DFT results

| compound | symmetry | system | theory | remark | result |
|---|---|---|---|---|---|
| aluminum nitride AlN | - | Y-Zr pair (Y_Al–Zr_Al), charge -1, spin 1, about Cs symmetry, nucleus: Al with 4 N at 1.83 to 1.90 Å, 3.2 Å from the atom with the most spin, mean of 2 alike | r2SCAN on HSE06 geometries | sensitive to the k-mesh; the sign means little, as η is near 1 | aluminum-27 nuclear quadrupole coupling eQV_zz/h -3.04 MHz |
| alpha-Al₂O₃ | - | Ca-Cl pair (Ca_Al–Cl_O), charge +2, spin 1, about C1 symmetry, nucleus: O with 4 Al at 1.87 to 2.24 Å and 1 O at 2.11 Å, with the most spin | HSE06 | - | site-projected net spin of p character (PAW sphere) 0.481 electrons |
| titanium nitride TiN | Fm3̄m | ordered alloy with Mo on 1 of 8 Ti sites, neutral Ti7MoN8 cell of symmetry Fm-3m, in tension along [100], other stresses relaxed | r2SCAN | - | transverse strain perpendicular to the loading direction and to [010] at 15% tensile strain -2.2 %; transverse strain perpendicular to the loading direction and to [010] at 17.5% tensile strain -2.5 % |
| indium nitride InN | - | substitutional As impurity at the N site (As_N), neutral, averaged over directions | PBEsol (partly with r2SCAN force constants) + T-matrix and Boltzmann transport | the same calculation in r2SCAN missed its lab check; the host's gap nearly or wholly closes in this functional | threshold defect concentration (10% decrease in lattice thermal conductivity κ_lat, 300 K) 4.8e+18 per cm³; threshold defect concentration (50% decrease in lattice thermal conductivity κ_lat, 300 K) 8.6e+19 per cm³ |
| Al₀.₇₅Sc₀.₂₅N in the layered hexagonal phase constrained flat, with anion-site O at 6.25% and compensating cation vacancies at 2.08% of cation sites | - | clamped to the wurtzite phase's (0001) plane at +2% biaxial strain, one quasi-random Al35Sc12N45O3 cell | r2SCAN+rVV10 | not checked against measurements | a-axis lattice parameter 3.286 angstrom; c-axis lattice constant 4.370 angstrom |
| cubic Zn₄SeS₃ | P4̄3m | K dopant on a Zn site, an ordered alloy, in the growth that favours it most, with chemical potentials relative to the elements of -2.18 eV for K and -1.56 eV for Zn | r2SCAN with HSE06 band edges | not converged with the cell's size; not checked against measurements | formation energy at the VBM for charge state +1 2.79 eV; formation energy at the VBM for charge state -1 3.53 eV; defect formation energy E^f for a mid-gap Fermi level 2.01 eV |
| amorphous In-Ga oxide (In:Ga = 1:5) | - | O atom (neighbours Ga at 1.84 Å (which has 5 O), Ga at 1.88 Å (4 O), Ga at 2.05 Å (4 O); 2.45 Å from the defect) at an O vacancy with one H 2.2 Å away (charge -1; as H on metal; the missing O was bonded to 3 Ga; the metals nearest to the vacant site are Ga at 1.5 Å, Ga at 1.6 Å, Ga at 2.2 Å, In at 3.2 Å and Ga at 3.4 Å) | LAK on r2SCAN geometries | such values missed their lab check; a learned potential made the glass; metals trap two of the electrons, and in HSE06 such forms are almost never as stable as charge +1 | nuclear quadrupole coupling constant C_Q of ¹⁷O 5.62 MHz; electric-field-gradient (EFG) asymmetry η 0.65 |
| Si2N2O | Cmc21 | Al on Si's site next to Al on Si's site, charge +1, spin 3/2, about C1 symmetry, nucleus: Si with 1 O at 1.61 Å and 3 N at 1.71 to 1.74 Å, 1.74 Å from the atom with the most spin, mean of 2 alike | HSE06 | - | N↑ − N↓ in the atom's Voronoi cell -0.003 electrons; site-projected net spin of s character (PAW sphere) -0.003 electrons; site-projected net spin of p character (PAW sphere) -0.009 electrons; d contribution to the site's PAW-sphere spin magnetisation 0.003 electrons |